{"formula": "α-cristobalite SiO2(101) with 4.9 single silanols per nm²", "case": "band of the umbrella of CH3 bonded to Si (3 modes per cell) at the reacting site after the step O-H* + SiMe3(NMe2) → O-SiMe3* + HNMe2, 1.6 nm² cell", "xc": "rev-vdW-DF2", "remark": "such values missed their lab check in r2SCAN+rVV10; the product may have lower forms", "harmonic wavenumber (intensity-weighted mean) [cm-1]": 1237}
{"formula": "Ru(0001) with 0.25 ML of O in hcp hollows, (2×2)", "case": "band of the antisymmetric deformation of CH3 bonded to Al and Ru (the higher in wavenumber of 2 such; one mode per cell) at the reacting site after the step AlMe3 → AlMe2* + Me*, supercell cross-section 1.0 nm²", "xc": "PBEsol", "remark": "such values missed their lab check in r2SCAN+rVV10; the product may have lower forms", "harmonic wavenumber [cm-1]": 1330}
{"formula": "Si(110) surface with all other sites capped by H", "case": "band of the bend of SiH bonded to three Si (2 modes per cell) beside the reacting site before the step H2O(g) → OH* + H* (at two bonded surface atoms (bare Si and bare Si)), supercell cross-section 1.3 nm²", "xc": "r²SCAN+rVV10", "harmonic wavenumber (intensity-weighted mean) [cm-1]": 626, "harmonic wavenumber with D in place of H [cm-1]": 469}
{"formula": "β-Si3N4(0001) with 6.0 NH2 and 6.0 NH per nm²", "case": "band of the symmetric N-H stretch of NH2 bonded to Si (one mode per cell) at the reacting site after the step Ru(chd)(CO)3 → Ru(chd)(CO)2* + CO (chd = 1,3-cyclohexadiene), 1.5 nm² cell", "xc": "r²SCAN+rVV10", "remark": "such values missed their lab check in r2SCAN+rVV10; the product may have lower forms", "harmonic wavenumber [cm-1]": 3480, "anharmonic wavenumber (Morse estimate) [cm-1]": 3321, "harmonic wavenumber with D in place of H [cm-1]": 2517}
{"formula": "4H-SiC", "sg": "P63mc", "case": "missing carbon atom complexed with substitutional aluminum on the silicon site, 4H polytype, charge -2, Cs symmetry, local vibrational mode: the highest of 3, mostly of atoms other than the defect's Al, in a phonon gap", "xc": "HSE06 at r²SCAN's lattice", "remark": "its lab check passed, but had no case like this", "harmonic wavenumber [cm-1]": 700}
{"formula": "HfO2", "sg": "Pca21", "case": "substitutional nitrogen on the oxygen site complexed with substitutional carbon on the oxygen site, charge +3, at a 3-fold site of O, C1 symmetry, local vibrational mode: the 2nd highest of 2", "xc": "RPBE at r²SCAN's lattice", "remark": "its lab check passed, but had no case like this; the structure may be metastable in r2SCAN", "harmonic wavenumber [cm-1]": 840}
{"formula": "clean Mo(110) surface", "case": "band of the symmetric Mo-C stretch of C bonded to three Mo, O and Ru (mixed with the skeletal bend at C bonded to three Mo, O and Ru; symmetric Ru-C stretch of C bonded to three Mo, O and Ru; the higher in wavenumber of 2 such; one mode per cell) at the reacting site after the step Ru(dmbd)(CO)3 → Ru(dmbd)(CO)2* + CO* (dmbd = 2,3-dimethylbutadiene), supercell cross-section 1.1 nm²", "xc": "PBEsol", "remark": "such values missed their lab check in r2SCAN+rVV10; the product may have lower forms", "harmonic wavenumber [cm-1]": 611}